{"compound": "tetragonal AlAg₂BS₄", "space_group": "I-4", "method": "PET-OMat-S (machine-learned potential)", "G_VRH [GPa]": 21.08, "Hill-averaged Young's modulus [GPa]": 57.86, "elastic stiffness coefficient c11 [GPa]": 103.8, "elastic stiffness coefficient c12 [GPa]": 63.34, "elastic stiffness coefficient c13 [GPa]": 64.06, "elastic stiffness coefficient c33 [GPa]": 90.19}
{"compound": "orthorhombic MgCu₂SiSe₂Te₂", "space_group": "Fmm2", "method": "HISS", "theoretical VBM–CBM gap [eV]": 1.9}
{"compound": "B19 PtTi", "space_group": "Pmma", "method": "r2SCAN meta-GGA", "remark": "without LO-TO splitting", "maximum zone-center phonon frequency (no LO-TO splitting) [cm⁻¹]": 256}
{"compound": "triclinic Zn₂AlSbSO₅", "space_group": "P1", "method": "MACE-MPA-0+D3(BJ) (machine-learned potential)", "atomic volume [Å³/atom]": 12}
{"compound": "Y4HfZr3Sb4", "space_group": "C2/m", "method": "r²SCAN+rVV10", "theoretical VBM–CBM gap [eV]": 0.0}
{"compound": "tetragonal CdBeO₂", "space_group": "I-42d", "system": "4.5 GPa", "method": "r2SCAN meta-GGA", "a-axis lattice constant [Å]": 4.657, "c [Å]": 7.477, "volumetric mass density [g/cm^3]": 6.285, "mean distance to the closest neighbouring atom [Å]": 1.788, "shortest Be–neighbor distance in the first coordination shell [Å]": 1.646, "largest Be–ligand distance in the first coordination shell [Å]": 1.646}
{"compound": "tetragonal RhIrMo₂", "space_group": "I4/mmm", "method": "r2SCAN meta-GGA", "atomic volume [Å³/atom]": 15}
{"compound": "BaSrCa2O2Te2", "space_group": "P3m1", "system": "+3.6% biaxial strain in the (0001) plane", "method": "GGA-PBEsol", "lowest zone-center optical phonon frequency (negative if imaginary) [cm⁻¹]": 47.21, "orientationally averaged electronic relative permittivity ε_r,∞": 4.688, "direction-averaged n(0)": 2.165, "birefringence Δn (n_e − n_o)": -0.027}
{"compound": "trigonal BaSi₂", "space_group": "P-3m1", "system": "0.5 GPa", "method": "HSE03", "theoretical VBM–CBM gap [eV]": 0.0, "experimental value": "BaSi2 (orthorhombic BaSi2 type, Pnma) at ambient pressure: band gap = 1.3 eV (300 K, indirect)"}
{"compound": "tetragonal K₄TeSe", "space_group": "P4/mmm", "method": "r2SCAN meta-GGA", "atomic volume [Å³/atom]": 42}
{"compound": "cubic Al₈As₇N", "space_group": "F-43m", "method": "r²SCAN+rVV10", "remark": "doubtful: the gap is so narrow that the bands may be crossed or inverted", "theoretical VBM–CBM gap [eV]": 0.1}
{"compound": "rhombohedral K₅H₄F", "space_group": "R-3m", "method": "GGA-PBEsol", "lowest zone-center optical phonon frequency (negative if imaginary) [cm⁻¹]": 50.51, "orientationally averaged electronic relative permittivity ε_r,∞": 2.664, "direction-averaged n(0)": 1.632, "birefringence Δn (n_e − n_o)": -0.013}